Calculated properties

Crystal, Case, Method, Remark, Result
substitutional F at the O site in low-density amorphous InGaZnO4 (ρ = 5.53 g/cm³), "parent site O, CN = 3: Ga (1.85 Å), Zn (1.87 Å), Zn (1.97 Å)", DD-PBE0, a learned potential made the glass; not checked against measurements; one site in one model; includes a lasting rearrangement of the glass, transition level below conduction band (+1/-1) -0.46 eV
Al(CH3)2BrCl adsorbed on Al-terminated Al3Ti(110), -, r2SCAN+rVV10//rev-vdW-DF2, the same calculation in rev-vdW-DF2 missed its lab check, "formation energy (against Al(s), HBr(g), CH4(g), HCl(g) and H2(g)) -2.50 eV"
amorphous HfO2 with 6.7 OH per nm², "reaction EtOH → OEt* + H* (by O-H scission; EtOH = ethanol), 1.19 nm² cell, gas at 10 Pa", transition-state theory on ωB97M-V//r2SCAN+rVV10, "r2SCAN+rVV10 missed its lab check on sticking probabilities; one patch of a glass that a learned potential made; the product can fall back, so it assumes a further step that takes 1 s; with estimated vibrations", "log10 of the net rate per site in s⁻¹, ignoring competing reactions (150 °C) -1.4; log10 of the net rate per site in s⁻¹, ignoring competing reactions (250 °C) -3.4; log10 of the net rate per site in s⁻¹, ignoring competing reactions (350 °C) -5.0; log10 of the net rate per site in s⁻¹, ignoring competing reactions (450 °C) -6.2"
aqueous Si–Si hydrolysis of the silicon model cluster SiH(SiH3)2–SiH3, "direct reaction in pure water with no adduct, 3 more waters included explicitly, alternative to the lowest route found", r2SCAN-D4/SMD//B3LYP-D4, this method missed its lab check, Gibbs energy barrier at 25 °C (largest rise from the reactants or any minimum reached first) 138.1 kJ/mol
amorphous SiO2 film surface with an areal OH density of 4.1/nm², "inhibitor layer of isopropanol (bound by iPrOH → C3H7O* + H*, opening a bond of the surface), slab cell with a surface area of 1.45 nm²", ωB97M-V//r2SCAN+rVV10, r2SCAN+rVV10 missed its lab check on layers' densities and losses; one more molecule would fit; one patch of a glass that a learned potential made; sensitive to the site; the slab has a lower form; this layer may not form, reaction energy per added molecule (from 0.7 to 1.4 per nm²) -1.18 eV; reaction energy per added molecule (from 1.4 to 2.1 per nm²) -0.47 eV
gaseous 4-NCC6H4NH2, name: 4-aminobenzonitrile, ωB97M-V//ωB97X-D3(BJ), -, C 2p share of the orbital emptied by vertical ionization 63 %; N 2p share of the orbital emptied by vertical ionization 35 %; root-mean-square radius of the orbital emptied by vertical ionization 2.4 Å
bare Ir(111) surface, "surface Ir atom (bonded to 9 Ir, and to O and C of the adsorbate; 0.1 Å above the adsorbate-free surface's top heavy atom) beside intact adsorbed CoCp(CO)2, at a coverage of 0.98/nm²", PBEsol ΔSCF on r2SCAN+rVV10 geometries, "its lab check passed, but had no case like this; partly dissociated, with a bond stretched by over 18%; at best metastable, as a reacted form is lower", "core-level Ir 4f7/2 binding energy (from the Fermi level, calibrated to one measured line) 60.59 eV; core-level Ir 4f7/2 binding-energy shift (relative to the substrate's own line) -0.21 eV"
gaseous AlI2⁺, cation of: aluminium diiodide, ωB97M-V//ωB97X-D3(BJ), -, ground-state spin multiplicity 1